DFT results

Q: What does r2SCAN+rVV10 give for wolframite-type ScNbO4 in No. 13?
A: The energy of the next band above the CBM at the same k-point, relative to the CBM is 0.11 eV, the minimum energy spacing between the highest and second-highest valence bands near the band edge is 0.00 eV, the effective hole mass mh* along the direction of smallest mass is 2.12 m0, the largest principal effective mass of holes is 4.97 m0, the energy separation between the VBM and the opposite-spin valence band edge is 0.00 eV and the energy separation to the next band at the valence band maximum is 0.28 eV.